1. Mg4La4ZnCd3In4 (P-43m): r²SCAN mass density 6.112 g/cm3, average nearest-neighbor distance 3.193 Å, cell length a 7.438 Å, avg. distance from Zn to its 8 NNs 3.179 Å, avg. distance from Cd to its 8 NNs 3.235 Å
2. OsBiSe (P21/c), (010) face, d_slab = 12.8 Å: optPBE-vdW calculated energy gap 0.17 eV
3. InGaS2Se (Cm): PBEsol (remark: without LO-TO splitting) highest Γ-point phonon frequency 321 cm⁻¹
4. Sn3Si5CGe7 (Cm), neutral Si vacancy (site 3 of 5), 48-atom cell, from the pure elements: PBEsol defect formation energy 2.31 eV